Simulation summary

Calculations on orthorhombic Ca2GeSe4 in Pnma, #62 with r2SCAN+rVV10 yield a mean net atomic charge of Ca from Bader analysis of 1.51 e, a mean net atomic charge of Ge from Bader analysis of 1.08 e and a mean net atomic charge of Se from Bader analysis of -1.03 e.

With DFT (r2SCAN), we obtain for tetragonal Pd7AlGe2 in I4/mmm, #139 a mean net atomic charge of Pd from Bader analysis of -0.38 e, a mean net atomic charge of Al from Bader analysis of 1.69 e and a mean net atomic charge of Ge from Bader analysis of 0.50 e.

With r2SCAN+rVV10, we obtain for Rb3VTe3Se in R3m a mean net atomic charge of Rb from Bader analysis of 0.79 e, a mean net atomic charge of V from Bader analysis of 1.28 e, a mean net atomic charge of Te from Bader analysis of -0.92 e and a mean net atomic charge of Se from Bader analysis of -0.90 e.

Calculations on monoclinic Sr(N3)F in P21/m, #11 with DFT (r2SCAN) yield a mean net atomic charge of Sr from Bader analysis of 1.69 e, a mean net atomic charge of N from Bader analysis of -0.28 e and a mean net atomic charge of F from Bader analysis of -0.85 e.

Calculations on monoclinic Ca4Ni2RhC5 in C2/m, #12 with DFT (r2SCAN) yield a mean net atomic charge of Ca from Bader analysis of 1.45 e, a mean net atomic charge of Ni from Bader analysis of -0.20 e, a mean net atomic charge of Rh from Bader analysis of -0.51 e and a mean net atomic charge of C from Bader analysis of -0.98 e.

With DFT (r2SCAN), we obtain for monoclinic Zr2Ti4Cu3N3 in C2/c, #15 a mean net atomic charge of Zr from Bader analysis of 1.56 e, a mean net atomic charge of Ti from Bader analysis of 1.46 e, a mean net atomic charge of Cu from Bader analysis of -1.10 e and a mean net atomic charge of N from Bader analysis of -1.88 e.

With r2SCAN+rVV10, we obtain for C18H11BF2N2O2 in P21 a mean net atomic charge of C from Bader analysis of 0.20 e, a mean net atomic charge of H from Bader analysis of 0.10 e, a mean net atomic charge of B from Bader analysis of 2.46 e, a mean net atomic charge of O from Bader analysis of -1.24 e, a mean net atomic charge of N from Bader analysis of -1.43 e and a mean net atomic charge of F from Bader analysis of -0.86 e.

With DFT (r2SCAN), we obtain for BaB2Se4 in I4/m a mean net atomic charge of Ba from Bader analysis of 1.55 e, a mean net atomic charge of B from Bader analysis of 0.85 e and a mean net atomic charge of Se from Bader analysis of -0.81 e.